Calculated properties

CaCu5 (#191) by LDA -> DOS within ~0.2 eV of EF 0.435 states/eV per atom
CaYAl8 (#65), +2.4% uniaxial strain along [010], other dimensions held by PW91 -> DOS within ~0.2 eV of EF 0.517 states/eV per atom
In (#141) by r2SCAN -> DOS within ~0.2 eV of EF 0.509 states/eV per atom, Fermi velocity averaged over the Fermi surface 13.72 10⁵ m/s
CoRuAl2 (#123), -3% uniaxial strain along [001] by PBE -> DOS within ~0.2 eV of EF 0.629 states/eV per atom, Fermi velocity averaged over the Fermi surface 3.511 10⁵ m/s, elastic strain energy 9.444 meV/atom, uniaxial normal stress (compression negative) -7.913 GPa
Ti4ZnPbC2 (#187), -3% uniaxial strain along [11-20], other dimensions held by PBE (remark: doubtful: the average over energy may be far from the value at the Fermi level itself, and can even change the other way) -> DOS within ~0.2 eV of EF 0.469 states/eV per atom
ZrWVC3 (#156) by revPBE -> DOS within ~0.2 eV of EF 0.469 states/eV per atom
Ta2TiVC4 (#12), -1.2% uniaxial strain along [010] by PW91 -> DOS within ~0.2 eV of EF 0.409 states/eV per atom
TiWN2 (#164), at 15 GPa by revPBE -> DOS within ~0.2 eV of EF 0.200 states/eV per atom
anti-CdI2-type Ti2O (#164), -1.5% biaxial strain in the (0001) plane by SCAN -> DOS within ~0.2 eV of EF 0.337 states/eV per atom
AgGaSn (#107), +2% biaxial strain in the (001) plane, other dimensions held by PBEsol -> DOS within ~0.2 eV of EF 0.440 states/eV per atom, avg. in-plane stress (+ = tension) 2.583 GPa
Ir7Ni (#12), +2.4% biaxial strain in the (100) plane, other dimensions held by PBEsol -> DOS within ~0.2 eV of EF 1.190 states/eV per atom, elastic strain energy 40.66 meV/atom, avg. in-plane stress (+ = tension) 18.49 GPa
Ta3W4Ag (Pm), +1% uniaxial strain along [010] by revPBE -> DOS within ~0.2 eV of EF 0.707 states/eV per atom